Relaxed structures from a DFT study of the reaction Ca* + Ga(CH3)3(g) → [1 Ga in Ca's place, with 1 CH3 adsorbed]* + Ca(CH3)2(g) at a top Ca atom (originally bonded to 5 O) on bare CaO(100)

They can include metastable forms and reference structures, such as a clean host or a free molecule. Learned potentials proposed many of the starting structures, and made any amorphous part.

A slab (CCa47GaH3O48), relaxed in r2SCAN+rVV10 with the first 24 atoms held:
100
Lattice="12.1866 0 0 4.6871 11.2492 0 0 0 27.5" pbc="T T F"
O 0 0.001 6.023
Ca 9.844 0.47 6
O 7.499 0.938 6.024
Ca 5.157 1.407 6
O 2.812 1.876 6.024
Ca 12.656 2.345 6
O 10.311 2.813 6.023
Ca 7.969 3.282 6
O 5.623 3.75 6.023
Ca 3.282 4.218 6.001
O 13.123 4.688 6.023
Ca 10.781 5.157 6.001
O 8.436 5.625 6.024
Ca 6.093 6.094 6
O 3.749 6.563 6.024
Ca 13.593 7.032 6
O 11.249 7.5 6.023
Ca 8.906 7.969 6
O 6.562 8.437 6.024
Ca 4.219 8.906 6.001
O 14.061 9.375 6.024
Ca 11.718 9.844 6
O 9.374 10.313 6.023
Ca 7.031 10.781 6
O 9.841 0.468 8.344
O 5.162 1.415 8.343
O 12.658 2.346 8.344
O 3.279 4.222 8.346
Ca 8.432 5.632 8.328
O 13.582 7.029 8.343
O 4.22 8.905 8.348
O 11.717 9.846 8.346
O 7.032 10.779 8.347
Ca 7.495 0.931 8.359
Ca 2.816 1.872 8.366
Ca 10.321 2.8 8.359
O 7.976 3.305 8.353
Ca 5.618 3.758 8.366
Ca 13.132 4.689 8.36
O 10.756 5.159 8.354
O 6.119 6.089 8.359
Ca 3.749 6.569 8.372
Ca 11.245 7.51 8.367
O 8.9 7.943 8.359
Ca 6.563 8.437 8.377
Ca 14.063 9.371 8.366
Ca 9.37 10.316 8.372
Ca 4.693 11.241 8.365
Ca 9.853 0.448 10.745
Ca 12.672 2.328 10.745
O 10.323 2.797 10.745
Ca 7.968 3.253 10.722
Ca 10.806 5.146 10.724
O 3.71 6.573 10.74
O 9.381 10.354 10.739
O 7.505 0.951 10.765
Ca 5.152 1.432 10.757
O 2.816 1.886 10.763
O 5.639 3.765 10.76
Ca 3.28 4.236 10.758
O 13.11 4.688 10.766
Ca 6.08 6.101 10.809
Ca 13.571 7.045 10.757
O 11.23 7.493 10.76
Ca 8.904 7.985 10.81
O 6.572 8.423 10.768
Ca 4.227 8.895 10.774
O 14.051 9.375 10.763
Ca 11.703 9.851 10.758
Ca 7.039 10.769 10.774
O 4.692 11.244 10.763
O 8.463 5.584 11.103
O 8.071 3.353 13.02
O 10.669 5.091 13.022
Ga 8.705 5.214 13.028
O 5.851 6.134 13.025
O 8.964 8.211 13.026
O 9.835 0.471 13.085
Ca 7.499 0.945 13.106
O 5.192 1.493 13.092
Ca 2.817 1.901 13.123
O 12.657 2.354 13.086
Ca 10.377 2.716 13.098
Ca 5.625 3.853 13.131
O 3.228 4.229 13.085
Ca 13.119 4.692 13.106
Ca 3.684 6.597 13.126
O 13.5 7.031 13.092
Ca 11.155 7.54 13.131
O 4.185 8.928 13.094
Ca 14.037 9.381 13.123
O 11.73 9.897 13.085
Ca 9.368 10.389 13.126
O 7.024 10.822 13.095
Ca 4.721 11.199 13.127
Ca 6.636 8.326 13.16
C 8.313 5.786 14.882
H 8.609 6.824 15.042
H 7.253 5.681 15.114
H 8.894 5.143 15.55

A slab (CCa47GaH3O48), relaxed in r2SCAN+rVV10 with the first 24 atoms held:
100
Lattice="12.1866 0 0 4.6871 11.2492 0 0 0 27.5" pbc="T T F"
O 0 0.001 6.023
Ca 9.844 0.47 6
O 7.499 0.938 6.024
Ca 5.157 1.407 6
O 2.812 1.876 6.024
Ca 12.656 2.345 6
O 10.311 2.813 6.023
Ca 7.969 3.282 6
O 5.623 3.75 6.023
Ca 3.282 4.218 6.001
O 13.123 4.688 6.023
Ca 10.781 5.157 6.001
O 8.436 5.625 6.024
Ca 6.093 6.094 6
O 3.749 6.563 6.024
Ca 13.593 7.032 6
O 11.249 7.5 6.023
Ca 8.906 7.969 6
O 6.562 8.437 6.024
Ca 4.219 8.906 6.001
O 14.061 9.375 6.024
Ca 11.718 9.844 6
O 9.374 10.313 6.023
Ca 7.031 10.781 6
O 5.156 1.416 8.348
O 7.966 3.267 8.338
O 10.791 5.152 8.339
Ca 8.438 5.631 8.326
O 6.081 6.096 8.339
O 8.909 7.983 8.336
O 9.846 0.465 8.355
Ca 7.5 0.938 8.365
Ca 2.812 1.874 8.366
O 12.655 2.345 8.358
Ca 10.31 2.813 8.362
Ca 5.628 3.756 8.358
O 3.277 4.223 8.362
Ca 13.114 4.691 8.371
Ca 3.757 6.566 8.374
O 13.593 7.029 8.366
Ca 11.239 7.5 8.366
Ca 6.57 8.434 8.368
O 4.22 8.904 8.362
Ca 14.063 9.371 8.371
O 11.724 9.842 8.357
Ca 9.373 10.309 8.368
O 7.026 10.784 8.355
Ca 4.689 11.244 8.37
O 8.436 5.608 10.588
Ca 5.163 1.42 10.74
Ca 7.98 3.327 10.733
Ca 3.292 4.23 10.745
O 9.382 10.348 10.747
Ca 9.842 0.461 10.754
O 7.506 0.955 10.784
O 2.809 1.891 10.783
Ca 12.65 2.344 10.755
O 10.311 2.801 10.778
O 5.622 3.756 10.775
O 13.103 4.692 10.813
Ca 10.692 5.168 10.756
Ca 6.182 6.077 10.757
O 3.764 6.558 10.818
Ca 13.558 7.035 10.764
O 11.24 7.492 10.789
Ca 8.898 7.928 10.785
O 6.569 8.428 10.788
Ca 4.24 8.892 10.775
O 14.061 9.365 10.789
Ca 11.701 9.839 10.761
Ca 7.043 10.77 10.765
O 4.689 11.245 10.789
O 9.839 0.475 13.102
Ca 7.503 0.93 13.111
O 5.18 1.47 13.091
Ca 2.812 1.879 13.117
O 12.644 2.393 13.11
Ca 10.316 2.788 13.113
O 7.989 3.357 13.106
Ca 5.627 3.754 13.11
O 3.288 4.267 13.109
Ca 13.17 4.681 13.113
O 10.351 5.183 13.059
O 6.529 5.955 13.059
Ca 3.677 6.598 13.119
O 13.567 6.996 13.118
O 8.954 8.194 13.055
O 4.237 8.856 13.122
Ca 14.027 9.373 13.128
O 11.736 9.879 13.097
Ca 9.386 10.378 13.115
O 7.025 10.822 13.1
Ca 4.704 11.214 13.13
Ca 11.093 7.499 13.151
Ca 6.702 8.376 13.152
Ga 8.37 5.237 13.492
C 8.452 5.606 15.45
H 8.682 6.664 15.609
H 9.232 5.016 15.94
H 7.498 5.394 15.942
